Calculations on MgZn7O8 in C2 with MS0 yield a theoretical largest energy gap near the Fermi level of 1.263 eV and a theoretical E_gap (HOMO-LUMO) of 1.263 eV.

With DFT-LDA, we obtain for the (100) surface of Zr2Ti2BiSb in I4mm (6.0 Å film) a vacuum work function of 3.50 eV.

With DFT (PBEsol), we obtain for a neutral Sn monovacancy (site 2 of 3) in AgIn6Au5Sn3 in P1 (cell size N_atoms = 30) a density of electronic states g(E) within roughly 0.4 eV on either side of the Fermi level of 0.365 states/eV per atom.

Calculations on the (11-20) surface plane of Pd3Ge4 in R-3m (3.9 Å thick film) with DFT (PBEsol) (remark: doubtful) yield a density of electronic states g(E) within roughly 0.2 eV on either side of the Fermi level of 0.510 states/eV per atom.

Calculations on Se replacing S (site 4 of 4) in TaSn3S8 in P-3m1 (1/24 substitution) with PET-MAD-S 1.6 (machine-learned potential) (remark: doubtful: it includes the strain energy of another functional's geometry) yield a substitution energy of 0.25 eV.

With rev-vdW-DF2, we obtain for a nanosheet of HfZrS3Te in Pm (1 layer thick) a formation energy per atom of -1.42 eV/atom.

With HSEsol, we obtain for CaZn2GaSi in I-4m2 a theoretical E_g of 0.00 eV.

With PBEsol+D3(BJ), we obtain for the (110) surface of B2PAs in I-42d (8.2 Å film) an ionization potential of 5.34 eV.